{"compound": "KInSe2", "space_group": "I-42d", "method": "DFT-PBE", "ρ [g/cm3]": 3.756, "nearest-neighbor distance averaged over all atoms [angstrom]": 2.792, "unit-cell edge length a [angstrom]": 7.564, "unit-cell parameter c [angstrom]": 9.637, "avg. NN distance at the K site (4 neighbors) [angstrom]": 3.300}
{"compound": "LaInPb", "space_group": "I41md", "method": "DFT-PBE", "ρ [g/cm3]": 7.824, "nearest-neighbor distance averaged over all atoms [angstrom]": 3.091, "unit-cell edge length a [angstrom]": 4.551, "unit-cell parameter c [angstrom]": 18.89, "avg. NN distance at the Pb site (7 neighbors) [angstrom]": 3.250}
{"compound": "Sr2ZrHfO6", "space_group": "P4/mcc", "method": "DFT-PBE", "ρ [g/cm3]": 6.391, "nearest-neighbor distance averaged over all atoms [angstrom]": 2.198, "unit-cell edge length a [angstrom]": 5.798, "unit-cell parameter c [angstrom]": 8.363}
{"compound": "BiVSe4", "space_group": "P-6m2", "method": "PBE+D3(BJ)", "ρ [g/cm3]": 6.932, "nearest-neighbor distance averaged over all atoms [angstrom]": 2.714, "unit-cell edge length a [angstrom]": 3.502, "unit-cell parameter c [angstrom]": 12.99, "avg. NN distance at the Bi site (6 neighbors) [angstrom]": 2.887}
{"compound": "InGaAlSb3", "space_group": "P6_3mc", "method": "DFT-r2SCAN", "ρ [g/cm3]": 5.129, "nearest-neighbor distance averaged over all atoms [angstrom]": 2.696, "unit-cell edge length a [angstrom]": 4.432, "unit-cell parameter c [angstrom]": 21.95, "avg. NN distance at the Sb site (4 neighbors) [angstrom]": 2.725}
{"compound": "In2GaAlP4", "space_group": "Cm", "method": "DFT-PBEsol", "ρ [g/cm3]": 4.106, "nearest-neighbor distance averaged over all atoms [angstrom]": 2.404, "unit-cell edge length a [angstrom]": 13.31, "b-axis length [angstrom]": 4.007, "unit-cell parameter c [angstrom]": 6.932, "conventional-cell β [degrees]": 100.0}
{"compound": "Hg2PI", "space_group": "R3m", "method": "DFT-PBEsol", "ρ [g/cm3]": 7.426, "nearest-neighbor distance averaged over all atoms [angstrom]": 2.592, "unit-cell edge length a [angstrom]": 4.345, "unit-cell parameter c [angstrom]": 22.93, "avg. NN distance at the I site (4 neighbors) [angstrom]": 3.107}
{"compound": "Lu2NbVO8", "space_group": "I-4", "method": "DFT-PBEsol", "ρ [g/cm3]": 7.484, "nearest-neighbor distance averaged over all atoms [angstrom]": 1.875, "unit-cell edge length a [angstrom]": 5.047, "unit-cell parameter c [angstrom]": 10.83, "avg. NN distance at the Lu site (8 neighbors) [angstrom]": 2.307}
{"compound": "PbGeC14", "space_group": "Imm2", "method": "DFT-PBE", "ρ [g/cm3]": 5.661, "nearest-neighbor distance averaged over all atoms [angstrom]": 1.598, "unit-cell edge length a [angstrom]": 5.350, "b-axis length [angstrom]": 6.038, "unit-cell parameter c [angstrom]": 8.136, "avg. NN distance at the Pb site (4 neighbors) [angstrom]": 2.060}
{"compound": "MgSiSb2O8", "space_group": "Amm2", "method": "DFT-r2SCAN", "ρ [g/cm3]": 4.702, "nearest-neighbor distance averaged over all atoms [angstrom]": 1.832, "unit-cell edge length a [angstrom]": 5.863, "b-axis length [angstrom]": 6.622, "unit-cell parameter c [angstrom]": 7.711, "avg. NN distance at the Sb site (4 neighbors) [angstrom]": 1.881}
{"compound": "high-temperature clinoenstatite (magnesium metasilicate)", "method": "DFT-PBE", "ρ [g/cm3]": 3.159, "nearest-neighbor distance averaged over all atoms [angstrom]": 1.721, "unit-cell edge length a [angstrom]": 9.532, "b-axis length [angstrom]": 8.962, "unit-cell parameter c [angstrom]": 5.071, "conventional-cell β [degrees]": 102.9, "experimental value": "MgSiO3 (phase not stated): density = 3.18 g/cm³"}
{"compound": "TiNbC2", "space_group": "P6_3mc", "method": "DFT (LDA)", "ρ [g/cm3]": 5.631, "nearest-neighbor distance averaged over all atoms [angstrom]": 2.071, "unit-cell edge length a [angstrom]": 3.586, "unit-cell parameter c [angstrom]": 8.730, "avg. NN distance at the Nb site (4 neighbors) [angstrom]": 2.078}
{"compound": "HfNbC2", "space_group": "P4/mmm", "method": "DFT-PBE", "ρ [g/cm3]": 10.35, "nearest-neighbor distance averaged over all atoms [angstrom]": 2.272, "unit-cell edge length a [angstrom]": 3.230, "unit-cell parameter c [angstrom]": 4.545, "avg. NN distance at the Nb site (6 neighbors) [angstrom]": 2.280}
{"compound": "Fe2CoMn", "space_group": "Cmcm", "method": "DFT-PBEsol", "ρ [g/cm3]": 9.475, "nearest-neighbor distance averaged over all atoms [angstrom]": 2.385, "unit-cell edge length a [angstrom]": 4.878, "b-axis length [angstrom]": 8.397, "unit-cell parameter c [angstrom]": 3.861, "avg. NN distance at the Mn site (14 neighbors) [angstrom]": 2.548}
{"compound": "NaBiZr2O6", "space_group": "Amm2", "method": "DFT-PBE", "ρ [g/cm3]": 5.780, "nearest-neighbor distance averaged over all atoms [angstrom]": 2.091, "unit-cell edge length a [angstrom]": 8.312, "b-axis length [angstrom]": 5.816, "unit-cell parameter c [angstrom]": 6.066, "avg. NN distance at the Bi site (5 neighbors) [angstrom]": 2.382}
{"compound": "MgZn2O3", "space_group": "Cm", "method": "DFT-PBE", "ρ [g/cm3]": 4.565, "nearest-neighbor distance averaged over all atoms [angstrom]": 1.993, "unit-cell edge length a [angstrom]": 5.661, "b-axis length [angstrom]": 9.804, "unit-cell parameter c [angstrom]": 5.649, "conventional-cell β [degrees]": 109.5}